Calculated properties

Ga7AlSb8 [F-43m]
functional: r2SCAN+rVV10
mean phonon frequency (Ga): 164 cm-1
mean phonon frequency (Al): 285 cm-1
mean phonon frequency (Sb): 129 cm-1

O10SrV4 [#2]
functional: r2SCAN+U
mean phonon frequency (Sr): 117 cm-1
mean phonon frequency (V): 355 cm-1
mean phonon frequency (O): 442 cm-1

Ge2O6Si [#15]
functional: r2SCAN meta-GGA
mean phonon frequency (Ge): 306 cm-1
mean phonon frequency (Si): 585 cm-1
mean phonon frequency (O): 508 cm-1

MoNd2O10Se2 [#2]
functional: r2SCAN meta-GGA
mean phonon frequency (Nd): 137 cm-1
mean phonon frequency (Mo): 293 cm-1
mean phonon frequency (Se): 260 cm-1
mean phonon frequency (O): 425 cm-1

CoCrO12V4 [#1]
functional: r2SCAN+U
mean phonon frequency (Co): 185 cm-1
mean phonon frequency (Cr): 284 cm-1
mean phonon frequency (V): 385 cm-1
mean phonon frequency (O): 428 cm-1

GdKO3Pd [#12]
functional: r2SCAN meta-GGA
mean phonon frequency (K): 140 cm-1
mean phonon frequency (Gd): 126 cm-1
mean phonon frequency (Pd): 198 cm-1
mean phonon frequency (O): 383 cm-1

LaTaON2 [Pmc21]
functional: r2SCAN meta-GGA
mean phonon frequency (La): 119 cm-1
mean phonon frequency (Ta): 170 cm-1
mean phonon frequency (O): 408 cm-1
mean phonon frequency (N): 468 cm-1

AgBa2O6Ta [#225]
functional: r2SCAN meta-GGA
mean phonon frequency (Ag): 189 cm-1
mean phonon frequency (Ba): 100 cm-1
mean phonon frequency (Ta): 172 cm-1
mean phonon frequency (O): 357 cm-1